Compound  Symmetry  System  experiment  Functional  Remark  Result
ScGaAlN3  P3m1  +1.5% biaxial strain in the (0001) plane  -  DFT (PBEsol)  -  strain energy 7.044 meV atom⁻¹; mean in-plane stress (negative in compression) 7.997 GPa
InAlPSb  P2221  -  -  GAM  -  lowest Γ-point phonon frequency excluding acoustic modes (imaginary reported as negative) 58.96 1/cm
Hf2Ti2O  P4/mmm  -  -  MACE-MPA-0 (machine-learned potential)  -  lowest Γ-point phonon frequency excluding acoustic modes (imaginary reported as negative) -48.83 1/cm
Rh3CoGa2  P-3m1  -  -  PET-OMat-S (machine-learned potential)  -  lowest Γ-point phonon frequency excluding acoustic modes (imaginary reported as negative) 116.1 1/cm
Au3TaSe2Te2  Cmm2  -  -  MS2  doubtful: it includes the strain energy of another functional's geometry  enthalpy of formation -0.23 eV/atom
HfSH2  R3m  -  -  HISS  -  average volume per atom 10.9 A^3/atom
CuAgSe4O10  P-1  -  -  HSE06+D3(BJ)  -  hole conductivity effective mass (directional harmonic mean) 2.679 m₀; maximum spin magnetic moment on a single atom 0.736 μ_B
hcp Ar  P63/mmc  -  Ar (fcc, Fm-3m): band gap 14.2 eV  HSE06+D3  -  computed band gap 10.20 eV